Calculations on interstitial N at the Σ11 (113)[1-10] symmetric tilt grain boundary in L12 Al3Sc (one solute atom per 1.11 nm²) with r2SCAN meta-GGA (remark: not checked against measurements) yield a lowest segregation energy relative to an interstitial site in bulk Al3Sc (negative = favored) of -0.69 eV.